Calculated properties

With r2SCAN+D3(BJ)-ATM, we obtain for the (100) face of Sr$_{5}$S$_{4}$Se [C2/m, #12] (6.1 Å thick layer) a surface energy γ of 1.4 J m-2.

With LDA, we obtain for the (010) face of Rb$_{2}$CaZn$_{2}$Se$_{4}$ [C2/m, #12] (8.2 Å thick layer) (remark: doubtful: it includes the strain energy of another functional's geometry) a surface energy γ of 0.6 J m-2.

With GGA-PBEsol, we obtain for the (010) face of MoCoNi$_{2}$Si$_{5}$ [Imm2, #44] (5.7 Å thick layer) a surface energy γ of 1.9 J m-2.

Calculations on the (110) face of Pt$_{4}$Pd$_{4}$Bi [I4/mmm, #139] (12.0 Å thick layer) with HISS (remark: doubtful: it includes the strain energy of another functional's geometry) yield a surface energy γ of 1.8 J m-2.

Calculations on the (001) face of ScZnSn [Pnma, #62] (12.3 Å thick layer) with r²SCAN yield a surface energy γ of 1.0 J m-2.

With PET-OMAD-S (machine-learned potential), we obtain for the (100) face of Ba$_{4}$Sr$_{4}$Ca$_{5}$ [I4/m, #87] (14.8 Å thick layer) a surface energy γ of 0.3 J m-2.

Calculations on the (0001) face of Pt$_{3}$In [P6$_{3}$/mmc, #194] (6.9 Å thick layer) with GGA-PBEsol yield a surface energy γ of 1.6 J m-2.

With r²SCAN, we obtain for the (110) surface of Ag2PdO2 [C2/m] (11.3 Å film) a surface energy γ of 1.4 J m-2.

With PET-OMat-S (machine-learned potential), we obtain for the (010) face of LaAsS [Pnma, #62] (7.9 Å thick layer) a surface energy γ of 0.8 J m-2.

With GGA-PBEsol, we obtain for the (110) surface of ScHfIrPd [F-43m] (6.9 Å film) a surface energy γ of 1.6 J m-2.

Calculations on the (100) face of Rb$_{2}$PBr$_{5}$ [I4mm, #107] (19.3 Å thick layer) with WC (remark: doubtful: it includes the strain energy of another functional's geometry) yield a surface energy γ of 0.1 J m-2.

Calculations on the (110) face of Pd$_{4}$Cu [I4/mmm, #139] (7.7 Å thick layer) with PET-OMat-S (machine-learned potential) yield a surface energy γ of 1.5 J m-2.

Calculations on the (11-20) face of Al$_{4}$P$_{3}$As [P3m1, #156] (7.8 Å thick layer) with HSE yield a surface energy γ of 0.8 J m-2.

With PBEsol+SOC, we obtain for the (11-20) face of GdCuO$_{2}$ [R-3m, #166] (5.4 Å thick layer) a surface energy γ of 1.0 J m-2.

Calculations on the (11-20) surface of Mo2O3 [R-3c] (9.3 Å film) with HSE (remark: doubtful: it includes the strain energy of another functional's geometry) yield a surface energy γ of 2.1 J m-2.

Calculations on the (001) face of Nb$_{2}$Mo [I4/mmm, #139] (14.6 Å thick layer) with SG4 yield a surface energy γ of 2.9 J m-2.